DFT results

Formula & Symmetry & Theory & Remark & Result \\
\hline
Ti4GaGe & P4/mmm, no. 123 & r²SCAN & - & ρ 5.764 g cm⁻³; average nearest-neighbour interatomic distance 2.739 angstrom; a 3.283 angstrom; c-axis length 8.924 angstrom; average Ti-site bond length (14 nearest neighbors) 2.941 angstrom \\
V3Sn & P4/mmm, no. 123 & r²SCAN & - & ρ 7.446 g cm⁻³; average nearest-neighbour interatomic distance 2.596 angstrom; a 3.231 angstrom; c-axis length 5.801 angstrom; average Sn-site bond length (14 nearest neighbors) 2.951 angstrom \\
LuAlTa2O8 & Cmmm & HSE06 & - & ρ 8.277 g cm⁻³; average nearest-neighbour interatomic distance 1.963 angstrom; a 6.509 angstrom; b lattice parameter 6.862 angstrom; c-axis length 6.215 angstrom; average Lu-site bond length (6 nearest neighbors) 2.192 angstrom \\
InGa3PBi3 & Pmm2, no. 25 & r²SCAN & - & ρ 6.747 g cm⁻³; average nearest-neighbour interatomic distance 2.658 angstrom; a 4.378 angstrom; b lattice parameter 4.382 angstrom; c-axis length 12.60 angstrom; average Bi-site bond length (4 nearest neighbors) 2.768 angstrom \\
Ag2In2Zr2TeSe5 & Pm, no. 6 & r²SCAN & - & ρ 5.976 g cm⁻³; average nearest-neighbour interatomic distance 2.769 angstrom; a 8.776 angstrom; b lattice parameter 3.997 angstrom; c-axis length 9.517 angstrom; conventional unit-cell parameter β 106.8 degrees \\
MgZrF6 & Fm-3m & HSE06 & - & ρ 2.993 g cm⁻³; average nearest-neighbour interatomic distance 1.987 angstrom; a 7.987 angstrom; average Zr-site bond length (6 nearest neighbors) 2.010 angstrom \\
Fe2CoSn & F-43m, no. 216 & r²SCAN & - & ρ 9.022 g cm⁻³; average nearest-neighbour interatomic distance 2.586 angstrom; a 5.972 angstrom; average Sn-site bond length (8 nearest neighbors) 2.586 angstrom \\
HBiS2 & C2/m & rVV10 & - & ρ 4.752 g cm⁻³; average nearest-neighbour interatomic distance 2.063 angstrom; a 16.44 angstrom; b lattice parameter 4.137 angstrom; c-axis length 5.638 angstrom; conventional unit-cell parameter β 92.30 degrees \\
RbAgMgCl4 & I4mm & r²SCAN & - & ρ 3.181 g cm⁻³; average nearest-neighbour interatomic distance 2.511 angstrom; a 4.742 angstrom; c-axis length 16.68 angstrom; average Ag-site bond length (9 nearest neighbors) 3.358 angstrom \\
TaV2Ir3Rh3Zn3 & Imm2, no. 44 & r²SCAN & - & ρ 13.61 g cm⁻³; average nearest-neighbour interatomic distance 2.611 angstrom; a 4.036 angstrom; b lattice parameter 12.09 angstrom; c-axis length 6.821 angstrom; mean Ta–neighbor distance (12 nearest neighbors) 2.738 angstrom \\
MnCaSe2 & R-3m & PBEsol & not the ground state & ρ 4.761 g cm⁻³; average nearest-neighbour interatomic distance 2.760 angstrom; a 3.980 angstrom; c-axis length 19.30 angstrom; average Ca-site bond length (12 nearest neighbors) 3.428 angstrom \\
potassium ozonide (KO3) & P21, no. 4 & r²SCAN & - & ρ 2.415 g cm⁻³; average nearest-neighbour interatomic distance 1.699 angstrom; a 4.205 angstrom; b lattice parameter 5.279 angstrom; c-axis length 5.481 angstrom; conventional unit-cell parameter β 100.1 degrees \\
HfTiMoAu & P4mm, no. 99 & r²SCAN & - & ρ 12.31 g cm⁻³; average nearest-neighbour interatomic distance 2.785 angstrom; a 3.306 angstrom; c-axis length 6.407 angstrom; average Au-site bond length (14 nearest neighbors) 3.058 angstrom \\
CsZn4Bi3 & P4/mmm, no. 123 & r²SCAN & - & ρ 7.091 g cm⁻³; average nearest-neighbour interatomic distance 2.939 angstrom; a 4.559 angstrom; c-axis length 11.51 angstrom; average Zn-site bond length (9 nearest neighbors) 3.084 angstrom \\
InGaAl2Sb2As2 & Cm, no. 8 & PBEsol & - & ρ 6.038 g cm⁻³; average nearest-neighbour interatomic distance 2.706 angstrom; a 13.36 angstrom; b lattice parameter 3.787 angstrom; c-axis length 7.057 angstrom; conventional unit-cell parameter β 103.3 degrees \\
FePb2 & P42/mnm, no. 136 & r²SCAN & not the ground state & ρ 9.784 g cm⁻³; average nearest-neighbour interatomic distance 2.654 angstrom; a 6.684 angstrom; c-axis length 3.573 angstrom; average Pb-site bond length (3 nearest neighbors) 2.709 angstrom \\